Calculated properties

Within optB88-vdW//rev-vdW-DF2, the reaction Ru(cyclo[C(CH2CH3)CCHCHCH])(EtCp)* → Ru(EtCp)* + cyclo[C(CH2CH3)CCHCHCH]* on Ru(10-15) (remark: this method puts whole depositions too far uphill) is found to have a reaction energy (each species adsorbed separately) of -0.23 eV. The reaction Ru(tmm)(CO)3 → Ru(tmm)(CO)2* + CO (Ru(tmm)(CO)3 = tricarbonyl(trimethylenemethane)ruthenium) at a full inhibitor layer of trimethoxy(propyl)silane (bound by Si(nPr)(OMe)3 + H* → SiC5H13O2* + CH4O; 1.6 per nm²) on amorphous Ta$_2$O$_5$ with 4.7 OH/nm² (1.27 nm² cell) was studied in HSE06-D3(BJ)//r2SCAN+rVV10 (remark: not checked against measurements; one patch of a glass that a learned potential made; the slab has a lower form), where its reaction energy (from the separated reactants to the adsorbed products) equals 0.43 eV and its reaction energy (from the separated reactants to the separated products) equals 0.78 eV. The reaction [C2H3O2]* + Zr(NMe2)4 → NMe2* + [C2H3O2]Zr(NMe2)3 (Zr(NMe2)4 = tetrakis(dimethylamido)zirconium) at a full inhibitor layer of acetic acid (bound by AcOH + OH* → C2H3O2* + H2O; 3.4 per nm²), less one molecule per cell, on amorphous SiO$_2$ with 4.1 OH/nm² (1.45 nm² cell) was studied in HSE06-D3(BJ)//r2SCAN+rVV10 (remark: not checked against measurements; one patch of a glass that a learned potential made; the slab has a lower form), where its reaction energy (from the separated reactants to the adsorbed products) equals -0.83 eV and its reaction energy (from the separated reactants to the separated products) equals -0.65 eV. Within r2SCAN+rVV10//rev-vdW-DF2, the surface reaction CH$_3$OH(a) → CH$_3$(a) + OH(a) on (Sc,Si)-terminated ScSi(010) in the c < a < b axis convention (remark: not checked against measurements; the program warned about an electronic state) is found to have a reaction energy (each species adsorbed separately) of -2.03 eV. The reaction SiH3(NiPr2) → C6H16NSi* + H* (by C-H scission; SiH3(NiPr2) = (diisopropylamino)silane) on Cu (111), bare (0.88 nm² cell) was studied in RPBE//r2SCAN+rVV10 (remark: not checked against measurements), where its reaction energy (from the separated reactants to the adsorbed products) equals 1.73 eV. Within rev-vdW-DF2//r2SCAN+rVV10, the reaction RuO4 → RuO3* + O* at a full inhibitor layer of butylamine (bound by BuNH2 → C4H10N* + ½ H2; 5.6 per nm²) on bare TiN(100) slab (1.78 nm² cell) (remark: not checked against measurements; its electronic state is in doubt; other bonds change too; the inhibitors move aside, over an unknown barrier) is found to have a reaction energy (from the separated reactants to the adsorbed products) of -4.52 eV. Within optB88-vdW//r2SCAN+rVV10, the reaction Ru(tmm)(CO)3 → C7H5O3Ru* + H* (by C-H scission; Ru(tmm)(CO)3 = tricarbonyl(trimethylenemethane)ruthenium) at a full inhibitor layer of acetylacetone (enol) (bound by Hacac → C5H7O2* + ½ H2; 2.7 per nm²) on bare Co(0001) (1.47 nm² cell) (remark: not checked against measurements; the inhibitors move aside, over an unknown barrier) is found to have a reaction energy (from the separated reactants to the adsorbed products) of 0.67 eV. Within optB88-vdW//rev-vdW-DF2, H atom transfer from adsorbed CH$_2$NH to the Si-terminated TaSi$_2$(10$\bar{1}$2) surface, leaving CH$_2$N* (remark: not checked against measurements; the surface itself rearranges) is found to have a reaction energy (each species adsorbed separately) of -0.20 eV.